Simulation summary

## Co$_3$Ga$_2$Ge$_2$ (No. 71)
r²SCAN results
density of electronic states g(E) within roughly 0.2 eV on either side of the Fermi level: 0.471 states/eV per atom

## ZrTaC$_2$ (No. 166)
GGA-PBEsol results
density of electronic states g(E) within roughly 0.2 eV on either side of the Fermi level: 0.284 states/eV per atom
avg. Fermi velocity v$_F$: 7.226 10⁵ m/s
orientationally averaged unscreened plasma frequency: 6.058 eV
ω$_p$ (basal plane): 5.912 eV
free-carrier plasma energy in the c direction: 6.338 eV
(ρλ)_avg over directions: 10.40 10⁻¹⁶ Ω m²

## Nb$_2$Mo (No. 139)
GGA-PBEsol results
remark: without LO-TO splitting
ω$_{max}$(Γ): 226 cm⁻¹

## Cd$_6$S$_3$Se$_2$Te (No. 115)
Stillinger-Weber (force field) results
polycrystalline shear modulus in the Voigt-Reuss-Hill approximation: 32.24 GPa
Young's modulus E in the Hill approximation: 80.83 GPa
single-crystal elastic constant C11: 97.33 GPa
single-crystal elastic constant C12: 27.49 GPa
single-crystal elastic constant C13: 37.82 GPa
single-crystal elastic constant C33: 91.16 GPa

## NbMo$_2$Pt (No. 123)
GGA-PBEsol results
remark: without LO-TO splitting
ω$_{max}$(Γ): 254 cm⁻¹

## Ru2Cu (R32), on the lattice of Ru2Pt
r2SCAN+D3(BJ)+SOC results
calculated band gap: 0.00 eV

## LuOsSi3 (I4mm), on the lattice of LaOsSi3
r²SCAN results
average distance from each atom to its closest neighbor: 2.508 Å
mean distance d$_{avg}$ of the 17 nearest atoms from the Lu site: 3.290 Å

## Ag$_2$InO$_4$ (No. 88)
SevenNet-0 (machine-learned potential) results
minimum optical phonon frequency ω$_{min}$ at the Γ point (imaginary modes negative): 95.93 cm⁻¹

## TiPt$_2$Ge$_3$ (No. 6)
GGA-PBEsol results
minimum optical phonon frequency ω$_{min}$ at the Γ point (imaginary modes negative): 86.18 cm⁻¹

## YInW$_2$O$_8$ (No. 164)
r²SCAN results
E$_{form}$: -2.49 eV atom⁻¹

## In$_2$Ga$_3$AlP$_6$ (No. 115)
PET-MAD-S 1.6 (machine-learned potential) results
bulk modulus B: 74 GPa

## ZnSiN$_2$ (No. 160), under 5 GPa
DSH results
calculated band gap: 2.44 eV

## CdTl$_4$P$_4$S (No. 160), under 1 GPa
r2SCAN+SOC results
V/N: 26.5 A^3/atom

## Pd$_5$AuCu$_2$ (No. 139)
rMS-RPBEl results
density of electronic states g(E) within roughly 0.2 eV on either side of the Fermi level: 0.897 states/eV per atom

## SrMg$_3$S$_4$ (No. 123)
HSE results
calculated minimum direct band gap: 3.244 eV

## LaInSeS (No. 6)
HSE results
calculated minimum direct band gap: 1.440 eV